Simulation summary

Q: What does r2SCAN meta-GGA give for AgPd7 (space group Fm-3m)?
A: The d ln M/d ln V is 2.53 and the hydrostatic bulk modulus is 169 GPa.

Task: estimate the r2SCAN meta-GGA result for Y2ScAu2 (space group P4/mbm).
Answer: d ln M/d ln V 1.78 and hydrostatic bulk modulus 83.3 GPa

Task: estimate the r2SCAN meta-GGA result for Sc3CrPd12 (space group P4/mmm).
Answer: d ln M/d ln V 0.55 and hydrostatic bulk modulus 160 GPa

Task: estimate the r2SCAN meta-GGA result for FeSc3 (space group Cmcm).
Answer: d ln M/d ln V 1.23 and hydrostatic bulk modulus 60.8 GPa

Q: What does r2SCAN meta-GGA give for Ga4NiCo2Mn (space group R-3m)?
A: The d ln M/d ln V is 0.72 and the hydrostatic bulk modulus is 157 GPa.

Task: estimate the r2SCAN meta-GGA result for Ga2Ir2CoTi2Mg (space group P-4m2).
Answer: d ln M/d ln V 1.01 and hydrostatic bulk modulus 177 GPa

Task: estimate the r2SCAN meta-GGA result for Al2ZnY2 (space group C2/m).
Answer: d ln M/d ln V 0.05 and hydrostatic bulk modulus 72.2 GPa

Task: estimate the r²SCAN+U result for Ti2YO5 (space group Pmmn).
Answer: d ln M/d ln V -0.02 and hydrostatic bulk modulus 103 GPa